Crystal	Space group	System	Theory	Remark	Result
Nb₂Si (101) surface	I4/mcm, #140	d_slab = 7.8 Å	r2SCAN	-	computed band gap 0.00 eV
TiP₂S₆	R3, #146	ultrathin sheet, layer count 1	rVV10	-	cleaving energy 0.31 J m-2
Sr₂Cu₃ZnSn₄	C222, #21	-	r2SCAN	-	lattice parameter a 6.338 Å; b 6.346 Å; cell parameter along the c axis 11.16 Å
HfGaAl₂	I4/mmm, #139	substitutional Si impurity at the Al site (Si_Al), 1 of 18 replaced	PBEsol	-	ΔE_sub -0.25 eV
ScWN₃	P2₁/m, #11	-	PET-MAD-S 1.6 (machine-learned potential)	-	E_form -1.17 eV per atom
CsRhSe₂ (112̄0) surface	R3m, #160	d_slab = 3.9 Å	HSE06	doubtful: it includes the strain energy of another functional's geometry	surface energy γ 0.40 J m-2
hafnium trisulfide	P2₁/m, #11	substitutional Sb impurity at the S site (Sb_S) (site 3 of 3), 1 of 24 replaced	PBEsol	doubtful: it includes the strain energy of another functional's geometry	ΔE_sub 3.75 eV
Na₂IrO₄	C2/m, #12	-	PBEsol	-	mean atomic volume 12.0 Å3/atom
In4Se3S	-	Ga substituting for In (site 1 of 4) in a sheet, 12.5% Ga	HSEsol+SOC	-	computed largest energy gap near the Fermi level 2.248 eV; computed energy separation between the highest filled and lowest empty states 2.248 eV
Ca₂Cu₃O₅	Cmmm, #65	substitutional Ba impurity at the Ca site (Ba_Ca), 1 of 8 replaced	HSEsol	-	density of states within about 0.4 eV of the Fermi energy 0.199 states/eV per atom
HgZnSe₂ (010) surface	Cm, #8	d_slab = 10.3 Å	r2SCAN+rVV10	doubtful: it includes the strain energy of another functional's geometry	surface energy γ 0.40 J m-2
La₂Pd₃InSi₄	P4̄m2, #115	substitutional Ag impurity at the Pd site (Ag_Pd) (5-fold site), 1 of 12 replaced	HSE06	-	ΔE_sub 2.17 eV
Sr₄Ca₆Pd₃Ir	P1, #1	-	HSE06	-	density of states within about 0.4 eV of the Fermi energy 0.406 states/eV per atom
potassium cyanide (001) surface	Pmmn, #59	d_slab = 5.3 Å	LDA	-	EA 1.32 eV
ZrIn₂Al (100) surface	I4/mmm, #139	d_slab = 4.1 Å	SCAN+rVV10	-	work function 4.08 eV
LiLuTe2	P-3m1	(11-20) surface, 6.3 Å film	r2SCAN	-	surface energy γ 0.71 J m-2
BaCaMgAu2	I-4m2	neutral Ca vacancy, 25-atom cell	PBEsol	-	density of states within about 0.4 eV of the Fermi energy 0.584 states/eV per atom
WVO₄ (110) surface	I4₁md, #109	d_slab = 9.4 Å	OFR2	-	work function 5.10 eV
Cs₂NiPo₂	Immm, #71	-	HSE12	-	computed lowest direct bandgap 1.987 eV; hole effective mass m_h* harmonically averaged over directions 0.510 m_e
fergusonite gadolinium tantalate (110) surface	C2/c, #15	d_slab = 4.8 Å	PBEsol	-	largest single-site spin moment (m_max) 6.798 Bohr magnetons
Ca2Mg5Y	I4/mmm	(100) surface, 13.3 Å film	LDA	doubtful	density of states within about 0.2 eV of the Fermi energy 0.708 states/eV per atom
ScInCrF₆	C2, #5	-	PBEsol+U	-	largest single-site spin moment (m_max) 3.753 Bohr magnetons
In₆AlSb₇	Imm2, #44	neutral In vacancy (V_In) (site 2 of 3), 28-atom supercell	HSE06	doubtful: a missing or small moment may come from starting with too little spin, or none	total spin magnetic moment of the cell 0.000 Bohr magnetons; largest single-site spin moment (m_max) 0.000 Bohr magnetons
Hf5Zn	P4/mmm	(110) surface, 8.9 Å film	r2SCAN	-	work function 4.07 eV